{"formula": "BaCu2InSe4", "sg": "I-42m", "xc": "r2SCAN", "formation energy from the elements [eV per atom]": -0.86}
{"formula": "CaRh3Ge2", "sg": "P6/mmm", "xc": "PBEsol+DMFT", "largest lasting magnetic moment of any d shell in the paramagnetic regime [μB]": 0.024, "instantaneous d-shell moment (maximum over sites) [μB]": 1.130, "quasiparticle mass renormalization": 1.079}
{"formula": "BiSeI", "sg": "P21/m", "case": "2D sheet, layer count 1", "xc": "rVV10", "E_vac − E_VBM [eV]": 6.19, "experimental value": "BiSeI (Pnma): ionisation energy = 6.3 eV (approximate; BiOI contamination observed on sample surface)"}
{"formula": "Ni5Ag3", "sg": "Fmmm", "xc": "EAM (force field)", "bulk modulus B [GPa]": 121}
{"formula": "LiGaSTe", "sg": "Cc", "xc": "r2SCAN", "mean atomic volume [Å³/atom]": 24.7}
{"formula": "ScUCo3Ge", "sg": "P63mc", "xc": "PBEsol", "mass density [g/cm^3]": 10.69, "nearest-neighbor distance averaged over all atoms [Å]": 2.498, "lattice parameter a [Å]": 5.046, "c [Å]": 7.502, "mean nearest-neighbour (NN) distance of uranium for a coordination number of 16 [Å]": 2.901, "mean nearest-neighbour (NN) distance of scandium for a coordination number of 16 [Å]": 2.900}
{"formula": "Ba2LaPd4Sn3", "sg": "C222", "case": "Ba-site Ca, site fraction 1/6", "xc": "r2SCAN", "substitution energy [eV]": 0.25}
{"formula": "MgHf2S4(001)", "sg": "C2/m", "case": "d_slab = 11.0 Å", "xc": "WC", "remark": "doubtful: it includes the strain energy of another functional's geometry", "surface energy γ [J m-2]": 1.68}